## Al-site Co in the Σ5 (210)/[001] symmetric tilt GB of RuAl with the CsCl structure, solute concentration per unit boundary area: 0.84 nm⁻²
r2SCAN results
shortest Co-Ru distance: 2.54 Å
shortest Co-Al distance: 2.73 Å
expansion normal to the boundary, relative to the clean one: 0.00 Å

## diamond (carbon), Vac(C)-Mg(C) complex, charge +1, spin 3/2, about C2h symmetry, nucleus: C with 4 C at 1.54 to 1.56 Å, 4.46 Å from the atom with the most spin, mean of 8 alike
DD-PBE0 on HSE06 geometries results
remark: a state with opposed spins is lower; the ground state is unsure
isotropic ¹³C hyperfine coupling a: 5.22 MHz
axial ¹³C hyperfine coupling b (A∥ = a + 2b): 0.91 MHz
net spin on the atom (in its Voronoi cell): 0.019 electrons

## a-In–Ga–Zn–O with cation ratio In:Ga:Zn = 1:4:1, Ga atom (with a share of the trapped electrons; neighbours O at 1.91, 1.92 and 1.95 Å; nearest metal Zn at 2.41 Å; 1.73 Å from the defect) at an O vacancy holding one H (charge -1; as H on metal; the missing O was bonded to 2 Ga and 1 Zn; nearest metals Zn at 1.6 Å, Ga at 1.7 Å, Ga at 1.9 Å, Ga at 3.2 Å and Ga at 3.2 Å)
r2SCAN results
remark: such values missed their lab check; a learned potential made the glass; metals trap two of the electrons, and in HSE06 such forms are almost never as stable as charge +1
quadrupole coupling C_Q of ⁷¹Ga: -25.5 MHz
field-gradient asymmetry η: 0.43

## amorphous In-Zn-O with In:Zn = 1:3, O atom (bonded to 2 In and 2 Zn; 3.52 Å from the defect) at interstitial H (charge +1; as a hydroxyl; nearest metals Zn at 2.2 Å, Zn at 2.5 Å, In at 2.7 Å, In at 2.8 Å and Zn at 2.8 Å)
HSE06 on r2SCAN geometries results
remark: such values missed their lab check; a learned potential made the glass
quadrupole coupling C_Q of ¹⁷O: -4.23 MHz

## a-In–Ga–Zn–O with cation ratio In:Ga:Zn = 4:2:3, Ga atom (bonded to 4 O; 3.40 Å from the defect) at an O vacancy (charge 0; the missing O was bonded to 2 In and 2 Zn; nearest metals Zn at 1.8 Å, In at 1.9 Å, Zn at 2.1 Å, In at 2.4 Å and Ga at 3.4 Å)
LAK on r2SCAN geometries results
remark: such values missed their lab check; a learned potential made the glass
quadrupole coupling C_Q of ⁷¹Ga: 15.3 MHz

## initially clean ZrN(100) after adsorption of 9.5 H atoms per nm², periodic surface cell, 0.84 nm² in area
r2SCAN+rVV10 results
remark: from a provisional projection
mean H-Zr ICOHP (added H bonded to 2 Zr): -2.08 eV
mean H-Zr bond order ICOBI (added H bonded to 2 Zr): 0.40

## wurtzite InN (space group P63mc), Se on N's site
r2SCAN with HSE06 band edges + a hydrogenic model with r2SCAN's band mass results
remark: an unsure finite-size correction; this method missed its lab check
transition level above valence band (+1/0): 0.67 eV
transition level below conduction band (+1/0): 0.01 eV

## gaseous BN, name: boron mononitride
binary-encounter-Bethe (BEB) theory on Hartree-Fock orbitals with an ωB97M-V threshold results
remark: this method missed its lab check
peak total electron-impact ionization cross section: 3.47 Å²